Simulation summary

* ordered Hf0.5Zr0.5O2 (space group P-1), Pt substitutional on Zr, ordered phase of the alloy: HSE06 distance from the Pt atom to its nearest neighbour, O (charge +2) 1.92 Å, displacement of the Pt atom from the lattice site (charge +2) 0.27 Å, distance from the Pt atom to its nearest neighbour, O (charge +1) 1.91 Å, displacement of the Pt atom from the lattice site (charge +1) 0.31 Å, distance from the Pt atom to its nearest neighbour, O (charge 0) 1.95 Å, displacement of the Pt atom from the lattice site (charge 0) 0.29 Å
* magnesium aluminum oxide spinel (space group Fd-3m), interstitial Pt: DD-RSH-CAM distance from the Pt atom to its nearest neighbour, O (charge +5) 1.95 Å, distance from the Pt atom to its nearest neighbour, O (charge +2) 1.88 Å, distance from the Pt atom to its nearest neighbour, O (charge +1) 1.87 Å, distance from the Pt atom to its nearest neighbour, O (charge 0) 1.88 Å, distance from the Pt atom to its nearest neighbour, Al (charge -2) 2.36 Å
* cubic La2O3 (space group Ia-3), Pt on La's site, on the 24d site with 6 O neighbours at a mean 2.45 Å: DD-RSH-CAM (remark: this charge state isn't settled) distance from the Pt atom to its nearest neighbour, O (charge +5) 1.91 Å, displacement of the Pt atom from the lattice site (charge +5) 0.14 Å, distance from the Pt atom to its nearest neighbour, O (charge +3) 1.90 Å, displacement of the Pt atom from the lattice site (charge +3) 0.09 Å, distance from the Pt atom to its nearest neighbour, O (charge +2) 1.96 Å, displacement of the Pt atom from the lattice site (charge +2) 0.04 Å
* HfSiO4 (space group I41/amd), interstitial Pt: HSE06 distance from the Pt atom to its nearest neighbour, O (charge +4) 1.98 Å, distance from the Pt atom to its nearest neighbour, O (charge +3) 1.97 Å, distance from the Pt atom to its nearest neighbour, O (charge +2) 1.96 Å, distance from the Pt atom to its nearest neighbour, O (charge +1) 2.00 Å, distance from the Pt atom to its nearest neighbour, O (charge 0) 1.99 Å, distance from the Pt atom to its nearest neighbour, Si (charge -2) 2.20 Å
* cubic perovskite strontium titanium oxide, Pt substitutional on Ti: HSE06 (remark: this charge state isn't settled) distance from the Pt atom to its nearest neighbour, O (charge 0) 1.98 Å, displacement of the Pt atom from the lattice site (charge 0) 0.00 Å, distance from the Pt atom to its nearest neighbour, O (charge -2) 2.02 Å, displacement of the Pt atom from the lattice site (charge -2) 0.00 Å